Simulation summary

Mg2Cd2SeS3 (P-4m2) / r2SCAN / formation energy per atom: -1.21 eV atom⁻¹
Ca2Ni3Ge2Si2 (P-4m2) / r2SCAN / average volume per atom: 17.1 Å³ per atom
Cr2NCl3 (P2_1/m) / r2SCAN+U / average volume per atom: 17.1 Å³ per atom
SrNi2AlO6 (P-1) / r2SCAN / calculated density: 4.51 g/cm^3 / energy relative to competing phases: 5 meV atom⁻¹ / cohesion energy: 5.24 eV atom⁻¹